Computed values

At the a calculation of effective masses (r2SCAN on HSE06's structure, without spin-orbit coupling) level, Li2GaBS4 [I-4] shows a holes' distance to the next band at their edge of 0.31 eV.

According to HSE06, Cu2TiO3 [No. 194] (NSP calculation) has a volume of 25.8 Å³/atom.